Calculated properties

α-cristobalite SiO<sub>2</sub> (101) with silanol number α<sub>OH</sub> = 4.9 nm⁻² (single silanols), Ga atom (bonded to 3 Cl, and to O of the surface) of intact adsorbed Ga2Cl6, adsorbed at an areal density of 0.61/nm² by PBEsol ΔSCF on r2SCAN+rVV10 geometries (remark: its lab check passed, but had no case like this; partly dissociated, with a bond stretched by over 18%; its calibration, in a metal, may not carry over) -> binding energy E<sub>b</sub> of the gallium 2p3/2 level with respect to the vacuum level of the surface without adsorbates (calibrated to one measured line) 1124.84 eV
free-standing HfO<sub>2</sub> slab (parent phase: polar orthorhombic Pca21, orientation: (101), cation layers: 8), P<sub>s</sub> along c, 1 × (Cl⁻ on the + face, H⁺ on the − face) adsorbed per cell of area 36 Å² by one-shot HSE06 on r2SCAN+rVV10 orbitals and geometries (remark: not checked against measurements; the bare film is only metastable) -> HCl adsorption energy per pair of charges placed on the faces, relative to the clean slab (negative if exothermic) -3.559 eV